Computed values

With HISS, we obtain for interstitial O in amorphous InGaZnO4 (at a site where it rests at charge 0 as a peroxide ion, with O bonded to Ga at 2.04 Å, Zn at 2.16 Å, In at 2.27 Å, and O bonded to Ga at 2.06 Å, Ga at 2.15 Å, In at 2.42 Å) (remark: a learned potential made the glass; not checked against measurements, and a related check on crystals missed; a single hole may be bound too weakly; one site in one model) an effective two-electron correlation energy (U_eff) of -0.95 eV.